Calculated properties

According to HSE06 hybrid DFT, interstitial H near the Si(001)/Si<sub>2</sub>N<sub>2</sub>O interface (4.5 Å into the amorphous Si2N2O from interface 2, bonded to 1 N at charge +1, bonded to 1 N at charge -1, Fermi level at the VBM of Si, against H2 molecules) (remark: one site in one model; its rebonding leaves an atom further out short of a bond; the H stays a proton, with its electrons on the stack's own atoms; its depth differs with its charge; not checked against measurements) has a formation energy (q = -1) of 1.98 eV.